DFT results

AlMe3 adsorbed on amorphous SiO2 with 4.1 Si-CH3 per nm², coverage 0.69 per nm², intact by r²SCAN+rVV10 (remark: one small patch, and a learned potential made the glass; at best metastable, as a reacted form is lower in r2SCAN+rVV10) -> net Bader charge on the adsorbate 0.02 e, vacuum level shift on adsorption 0.60 eV